DFT (PBEsol) gives the (010) face of HfSc4N5 [#71] (4.5 Å film) a surface energy of 1.5 J/m2.
optB88-vdW gives a neutral In vacancy (VIn) (12-fold site) in In7Ir2Ca [#139] (30-atom cell) a density of states within about 0.4 eV of the Fermi level of 0.540 states/eV per atom.
mBJ predicts that Al3GaY3N7 [#8] has an electron effective mass of 0.42 m_e.
N12 predicts that Nb substituting for Ti in Ti2RhPtGa2 [P-6m2] (16.7% Nb) has a density of states within about 0.4 eV of the Fermi level of 0.572 states/eV per atom.
DFT (r2SCAN) predicts that Fe-site Pt (PtFe) (site 1 of 4) in GaFe8Sc3 [#8] (1 in 24) has a substitution energy of -1.8 eV.
SCAN gives P-site Si (SiP) (next to 3 B and 1 Ga) in GaB2P2Sb [#156] (1 in 8) (remark: doubtful: it includes the strain energy of another functional's geometry) a substitution energy of 0.3 eV.
DFT (r2SCAN) gives the (100) face of Ni8Sb [#139] (11.3 Å film) (remark: doubtful: it includes the strain energy of another functional's geometry) a surface energy of 2.3 J/m2.
DFT (r2SCAN) gives the (100) face of SnAuCu [#139] (8.2 Å film) (remark: doubtful) a density of states within about 0.2 eV of the Fermi level of 0.362 states/eV per atom.